Computed values

compound & symmetry & theory & result \\
\hline
EuPtIn4 intermetallic & Cmcm, #63 & r²SCAN & G 31.2 GPa; elastic modulus (E) 81.0 GPa; Poisson's ratio (μ) 0.30; ρ_calc 9.33 g/cm3; K 66.3 GPa; universal anisotropy index A^U 0.75 \\
La7Co2Ag2 intermetallic & Imm2, #44 & r²SCAN & theoretical energy gap 0.00 eV \\
GaTaO4 (gallium orthotantalate) & I41md, #109 & r2SCAN shifted to the HSE06 gap & RI at 589 nm (polarization ⊥ c) 2.11; refractive index along the c axis at 589 nm 2.21 \\
Mg4Ir3Cu intermetallic & I4/mmm, #139 & r²SCAN & theoretical band gap with SOC 0.00 eV \\
Sr2Au17 intermetallic & R-3m, #166 & r²SCAN & D(EF) with spin-orbit interaction 0.22 per eV per atom \\
WOF3 & P212121 & r2SCAN+U & average spin moment per W atom including induced moments 1 μB \\
Sr3Pd3Sn intermetallic & Cmcm, #63 & r²SCAN & Sr 4d projected DOS at the Fermi level (states/eV per Sr atom) 0.46; Pd 4d projected DOS at the Fermi level (states/eV per Pd atom) 0.23; Sn 5s projected DOS at the Fermi level (states/eV per Sn atom) 0.062; Sn 5p projected DOS at the Fermi level (states/eV per Sn atom) 0.61 \\
LaZn4 & Cmcm & r²SCAN & mean La Bader volume 23.1 Å³; mean Zn Bader volume 18.4 Å³ \\